Simulation summary

Y/Ta co-doped tetragonal ZrO$_{2}$ (P42/nmc) with 12.5% Y and 12.5% Ta on the cation sites, stress-free, Zr$_{24}$Y$_{4}$Ta$_{4}$O$_{64}$ SQS supercell, one configuration by r2SCAN (remark: the same calculation in r2SCAN+rVV10 missed its lab check) → energy above the polar orthorhombic phase (Pca2_1) -9.7 meV per formula unit
tetragonal (P42/nmc) phase of Hf$_{0.5}$Zr$_{0.5}$O$_{2}$ doped with In on 18.8% of cation sites, with 4.69% of the O sites vacant for charge compensation, stress-free, Hf$_{13}$Zr$_{13}$In$_{6}$O$_{61}$ SQS supercell, one configuration by r²SCAN+rVV10 (remark: this method missed its lab check; the polar phase is strongly distorted; a more distorted form of the stress-free polar phase is lower; the tetragonal cell is distorted, and is tetragonal only on average; nearer to cubic than to tetragonal) → energy above the polar orthorhombic phase (Pca2_1) -44.2 meV per formula unit
monoclinic (P21/c) HfO2 with Mo on 12.5% of the cation sites and compensating vacancies on 6.25% of the cation sites, stress-free, one quasi-random Hf26Mo4O64 cell by HSE06 on r²SCAN+rVV10 geometries (remark: not checked against measurements) → energy above the polar orthorhombic phase (Pca2_1) -66.0 meV per formula unit
Lu-doped antipolar orthorhombic Pbca Hf$_{0.5}$Zr$_{0.5}$O$_{2}$ with 6.25% Lu on the cation sites and 1.56% charge-compensating O vacancies on the O sites, stress-free, Hf$_{15}$Zr$_{15}$Lu$_{2}$O$_{63}$ SQS supercell, one configuration by LDA (remark: not checked against measurements) → energy above the polar orthorhombic phase (Pca2_1) -12.6 meV per formula unit
Zn-doped antipolar orthorhombic Pbca ZrO$_{2}$ with 6.25% Zn on the cation sites and 3.12% charge-compensating O vacancies on the O sites, stress-free, Zr$_{30}$Zn$_{2}$O$_{62}$ SQS supercell, one configuration by LDA (remark: not checked against measurements) → energy above the polar orthorhombic phase (Pca2_1) -8.6 meV per formula unit
Sb-doped monoclinic Hf$_{0.5}$Zr$_{0.5}$O$_{2}$ (P21/c) with Sb on 12.5% of cation sites and charge-compensating vacancies on 3.12% of O sites, stress-free, Hf$_{14}$Zr$_{14}$Sb$_{4}$O$_{62}$ SQS supercell, one configuration by LDA (remark: not checked against measurements) → energy above the polar orthorhombic phase (Pca2_1) -19.7 meV per formula unit
monoclinic P21/c phase of HfO$_{2}$ with 12.5% of its cations replaced by Si plane by plane in adjacent cation planes normal to a of the polar phase, Hf$_{28}$Si$_{4}$O$_{64}$ cell at its equilibrium lattice parameters by HSE06 on r²SCAN+rVV10 geometries (remark: not checked against measurements) → energy above the polar orthorhombic phase (Pca2_1) -47.6 meV per formula unit
monoclinic Hf$_{0.5}$Zr$_{0.5}$O$_{2}$ of space group P21/c doped with La (6.25% of cation sites) and Si (3.12% of cation sites), compensated by vacancies on 1.56% of O sites, stress-free, Zr$_{15}$Hf$_{14}$La$_{2}$SiO$_{63}$ SQS supercell, one configuration by r²SCAN+rVV10 (remark: not checked against measurements) → energy above the polar orthorhombic phase (Pca2_1) -15.9 meV per formula unit
antipolar Pbca ZrO$_{2}$ co-doped with 3.12% Sc on the cation sublattice and 1.56% F on the anion sublattice, stress-free, Zr$_{31}$ScO$_{63}$F SQS supercell, one configuration by PBEsol (remark: not checked against measurements) → energy above the polar orthorhombic phase (Pca2_1) -10.3 meV per formula unit
Sc:Hf$_{0.5}$Zr$_{0.5}$O$_{2}$, monoclinic P21/c, with Sc on 6.25% of cation sites, compensating V_O on 1.56% and uncompensated V_O on 1.56% of O sites, stress-free, Hf$_{15}$Zr$_{15}$Sc$_{2}$O$_{62}$ SQS supercell, one configuration by HSE06 on r²SCAN+rVV10 geometries (remark: not checked against measurements) → energy above the polar orthorhombic phase (Pca2_1) -59.2 meV per formula unit
monoclinic (P21/c) ZrO2 with Yb on 12.5% of the cation sites and compensating vacancies on 3.12% of the O sites, stress-free, one quasi-random Zr28Yb4O62 cell by LDA (remark: not checked against measurements) → energy above the polar orthorhombic phase (Pca2_1) -20.9 meV per formula unit
antipolar orthorhombic (Pbca) HfO2 with Zr on 75% of the cation sites, with the dopants filling adjacent cation planes in turn, normal to the polar phase's a axis, Zr$_{24}$Hf$_{8}$O$_{64}$ cell at its equilibrium lattice parameters by r2SCAN (remark: not checked against measurements) → energy above the polar orthorhombic phase (Pca2_1) -11.6 meV per formula unit
HfO$_{2}$ in the orthorhombic Pbcn structure with 3.12% Pb on the cation sublattice and 1.56% charge-compensating vacancies on the O sublattice, stress-free, Hf$_{31}$PbO$_{63}$ SQS supercell, one configuration by r2SCAN (remark: not checked against measurements) → energy above the polar orthorhombic phase (Pca2_1) 27.9 meV per formula unit
tetragonal (P42/nmc) phase of Hf$_{0.5}$Zr$_{0.5}$O$_{2}$ doped with Sm on 12.5% of cation sites, with 3.12% of the O sites vacant for charge compensation, stress-free, Hf$_{14}$Zr$_{14}$Sm$_{4}$O$_{62}$ SQS supercell, one configuration by PBEsol (remark: the same calculation in r2SCAN+rVV10 missed its lab check; the polar phase is strongly distorted; the tetragonal cell is distorted, and is tetragonal only on average; nearer to cubic than to tetragonal) → energy above the polar orthorhombic phase (Pca2_1) -26.3 meV per formula unit
antipolar Pbca HfO$_{2}$ co-doped with 12.5% Nb on the cation sublattice and 6.25% N on the anion sublattice, stress-free, Hf$_{28}$Nb$_{4}$O$_{60}$N$_{4}$ SQS supercell, one configuration by LDA (remark: not checked against measurements) → energy above the polar orthorhombic phase (Pca2_1) -4.5 meV per formula unit
tetragonal (P42/nmc) phase of HfO$_{2}$ doped with Lu on 18.8% of cation sites, with 4.69% of the O sites vacant for charge compensation, stress-free, Hf$_{26}$Lu$_{6}$O$_{61}$ SQS supercell, one configuration by PBEsol (remark: the same calculation in r2SCAN+rVV10 missed its lab check; the polar phase is strongly distorted; a more distorted form of the stress-free polar phase is lower; the tetragonal cell is distorted, and is tetragonal only on average; nearer to cubic than to tetragonal) → energy above the polar orthorhombic phase (Pca2_1) -31.9 meV per formula unit
antipolar orthorhombic (Pbca) Hf$_{0.5}$Zr$_{0.5}$O$_{2}$ with Nb on 12.5% of the cation sites and charge-compensating vacancies on 3.12% of the cation sites, stress-free, Zr$_{14}$Hf$_{13}$Nb$_{4}$O$_{64}$ SQS supercell, one configuration by r²SCAN+rVV10 (remark: not checked against measurements) → energy above the polar orthorhombic phase (Pca2_1) -11.9 meV per formula unit
tetragonal (P42/nmc) Hf0.5Zr0.5O2 with Ge on 18.8% of the cation sites, stress-free, one quasi-random Hf13Zr13Ge6O64 cell by LDA (remark: the same calculation in r2SCAN+rVV10 missed its lab check; the polar phase is strongly distorted; the tetragonal cell is distorted, and is tetragonal only on average) → energy above the polar orthorhombic phase (Pca2_1) -40.4 meV per formula unit
Te-doped tetragonal HfO$_{2}$ (P42/nmc) with 3.12% of the cation sites substituted, stress-free, Hf$_{31}$TeO$_{64}$ SQS supercell, one configuration by PBEsol (remark: the same calculation in r2SCAN+rVV10 missed its lab check; the tetragonal cell has distorted in this method) → energy above the polar orthorhombic phase (Pca2_1) 74.5 meV per formula unit
orthorhombic antipolar ZrO$_{2}$ (space group No. 61, Pbca) containing aluminum on 12.5% and niobium on 12.5% of its cation sites, stress-free, Zr$_{24}$Al$_{4}$Nb$_{4}$O$_{64}$ SQS supercell, one configuration by r2SCAN (remark: not checked against measurements) → energy above the polar orthorhombic phase (Pca2_1) 41.6 meV per formula unit
monoclinic Hf$_{0.5}$Zr$_{0.5}$O$_{2}$ of space group P21/c doped with Ga (6.25% of cation sites) and Sc (6.25% of cation sites), compensated by vacancies on 3.12% of O sites, stress-free, Hf$_{14}$Zr$_{14}$Ga$_{2}$Sc$_{2}$O$_{62}$ SQS supercell, one configuration by r2SCAN (remark: not checked against measurements; a more distorted form of the stress-free polar phase is lower) → energy above the polar orthorhombic phase (Pca2_1) -50.3 meV per formula unit
monoclinic (P21/c) HfO2 with Y on 3.12% of the cation sites and Nb on 3.12% of the cation sites, stress-free, one quasi-random Hf30YNbO64 cell by LDA (remark: not checked against measurements) → energy above the polar orthorhombic phase (Pca2_1) -46.2 meV per formula unit
tetragonal (P42/nmc) phase of ZrO$_{2}$ doped with Pb on 3.12% of cation sites, with 1.56% of the O sites vacant for charge compensation, stress-free, Zr$_{31}$PbO$_{63}$ SQS supercell, one configuration by HSE06 on r²SCAN+rVV10 geometries (remark: the same calculation in r2SCAN+rVV10 missed its lab check) → energy above the polar orthorhombic phase (Pca2_1) 30.0 meV per formula unit
Y/F co-doped o-Hf$_{0.5}$Zr$_{0.5}$O$_{2}$ (nonpolar Pbcn, Y on 6.25% of cation sites, F on 3.12% of anion sites), stress-free, Hf$_{15}$Zr$_{15}$Y$_{2}$O$_{62}$F$_{2}$ SQS supercell, one configuration by PBEsol (remark: not checked against measurements) → energy above the polar orthorhombic phase (Pca2_1) 94.1 meV per formula unit
tetragonal (P42/nmc) ZrO2 with Ga on 3.12% of the cation sites and Nb on 3.12% of the cation sites, stress-free, one quasi-random Zr30GaNbO64 cell by r2SCAN (remark: the same calculation in r2SCAN+rVV10 missed its lab check) → energy above the polar orthorhombic phase (Pca2_1) 11.8 meV per formula unit
P21/c monoclinic phase of HfO$_{2}$ with Y dopants on 12.5% of cation sites and Ta co-dopants on 12.5%, stress-free, Hf$_{24}$Y$_{4}$Ta$_{4}$O$_{64}$ SQS supercell, one configuration by HSE06 on r²SCAN+rVV10 geometries (remark: not checked against measurements) → energy above the polar orthorhombic phase (Pca2_1) -48.8 meV per formula unit
non-polar orthorhombic (Pbcn) HfO2 with Ce on 12.5% of the cation sites, with the dopants filling adjacent cation planes in turn, normal to the polar phase's a axis, Hf$_{28}$Ce$_{4}$O$_{64}$ cell at its equilibrium lattice parameters by r2SCAN (remark: not checked against measurements) → energy above the polar orthorhombic phase (Pca2_1) 32.0 meV per formula unit
tetragonal (P42/nmc) phase of Hf$_{0.5}$Zr$_{0.5}$O$_{2}$ doped with Fe on 6.25% of cation sites, with 1.56% of the O sites vacant for charge compensation, stress-free, Hf$_{15}$Zr$_{15}$Fe$_{2}$O$_{63}$ SQS supercell, one configuration by PBEsol (remark: the same calculation in r2SCAN+rVV10 missed its lab check) → energy above the polar orthorhombic phase (Pca2_1) 25.3 meV per formula unit
monoclinic (P21/c) HfO2 with Si on 9.38% of the cation sites, stress-free, one quasi-random Hf29Si3O64 cell by LDA (remark: not checked against measurements; the polar phase is strongly distorted; the monoclinic phase is strongly distorted) → energy above the polar orthorhombic phase (Pca2_1) -37.5 meV per formula unit
Pb-doped antipolar orthorhombic Pbca Hf$_{0.5}$Zr$_{0.5}$O$_{2}$ with 9.38% Pb on the cation sites and 4.69% charge-compensating O vacancies on the O sites, stress-free, Zr$_{15}$Hf$_{14}$Pb$_{3}$O$_{61}$ SQS supercell, one configuration by r²SCAN+rVV10 (remark: not checked against measurements) → energy above the polar orthorhombic phase (Pca2_1) -11.2 meV per formula unit
Y-doped monoclinic Hf$_{0.5}$Zr$_{0.5}$O$_{2}$ (P21/c) with Y on 12.5% of cation sites and charge-compensating vacancies on 3.12% of O sites, stress-free, Hf$_{14}$Zr$_{14}$Y$_{4}$O$_{62}$ SQS supercell, one configuration by LDA (remark: not checked against measurements) → energy above the polar orthorhombic phase (Pca2_1) -15.0 meV per formula unit
antipolar orthorhombic (Pbca) Hf0.5Zr0.5O2 with Si on 3.12% of the cation sites and uncompensated vacancies on 1.56% of the O sites, stress-free, one quasi-random Zr16Hf15SiO63 cell by LDA (remark: not checked against measurements) → energy above the polar orthorhombic phase (Pca2_1) 2.6 meV per formula unit